Computed values

| Crystal | Symmetry | Method | Remark | Energy of formation [eV per atom] |
|---|---|---|---|---|
| Si3Sn | Pmn2_1, No. 31 | GGA-PBEsol | - | 0.10 |
| CHfSbZr | P6_3mc, No. 186 | r²SCAN | - | -0.90 |
| Co4NbRh | F-43m, No. 216 | OFR2 | doubtful: it includes the strain energy of another functional's geometry | -0.15 |
| O8Sn3V | Immm, No. 71 | HSE | - | -1.88 |
| Al6P5Sb | P3m1 | GGA-PBEsol | - | -0.45 |
| NiAgTe | P4/nmm | GGA-PBEsol | - | -0.05 |
| AlNbTiW | P4mm, No. 99 | LDA | doubtful: it includes the strain energy of another functional's geometry | -0.22 |
| Ni2AuIn | P4/mmm | SevenNet-l3i5 (machine-learned potential) | - | -0.08 |
| Y2ZnAlC | P4/mmm | GGA-PBEsol | - | -0.34 |
| CuAu-ordered InGaP2 | P-4m2 | GGA-PBEsol | - | -0.28 |
| C2SiZr | P3m1, No. 156 | SCAN+rVV10 | - | -0.11 |
| AlHKSb | R3m, No. 160 | vdW-DF3-opt1 | - | -0.40 |
| Sr2LaCu | P4mm | mBEEF | - | 0.01 |
| Ba3STe2 | I4/mmm | r²SCAN | - | -2.17 |
| WSiC2 | Pmc21 | r²SCAN | - | 0.30 |
| ScPt2Ag | P4/mmm | PBEsol+SOC | - | -0.69 |
| Zr3SiC | Pm-3m | r²SCAN | - | -0.53 |
| Al3O6P2Sc3 | C2/m, No. 12 | MACE-MPA-0 (machine-learned potential) | - | -2.42 |
| PbF3 | Fm-3m | r²SCAN | - | -2.28 |
| Li2ScGaTe4 | I-4 | r²SCAN | - | -0.96 |
| B2Ba2CaS6 | C2/m, No. 12 | r²SCAN | - | -1.64 |
| MgLaCuAu | R3m | r²SCAN+SOC | - | -0.49 |
| Zr3Si4C7 | R3m | SevenNet-0 (machine-learned potential) | - | -0.11 |
| Hg5S2SeTe2 | R3m, No. 160 | GGA-PBEsol | - | -0.15 |